{"compound": "HfZrSiO6", "space_group": "#156", "system": "at the lattice parameters of HfZrTiO6", "method": "DFT-PBEsol", "calculated band gap [eV]": 2.41}